{"formula": "unsupported (01-12) slab of corundum-type α-Al2O3 (space group R-3c) containing 8 cation layers", "case": "indexed with a = 4.8 Å, b = 4.8 Å, c = 13.0 Å, slab cell relaxed in plane, per-area values normalized to the as-cut area, no adsorbates", "xc": "r2SCAN+rVV10", "remark": "not checked against measurements", "lower principal in-plane strain from the bulk's lattice (positive if tensile) [%]": -0.53, "higher principal in-plane strain from the bulk's lattice (positive if tensile) [%]": 0.08, "energy gained by relaxing the in-plane lattice [meV per cation]": 0.8}